Computed values

Compound & Space group & Method & Remark & Result \\
\hline
NbVSb$_{4}$ & Cm & DFT-r2SCAN & The state that began with all its spins parallel has lost its moments, and lies 1.0 meV per spin above this order in r2SCAN, which is far less than parallel spins do in the model. So its spins don't follow the model, and none of these values can be relied on & mean spins by Hirshfeld partitioning (V) 0.66 μB \\
Y$_{2}$CoAu & Amm2 & DFT-r2SCAN & - & mean spins by Hirshfeld partitioning (Co) 1.31 μB \\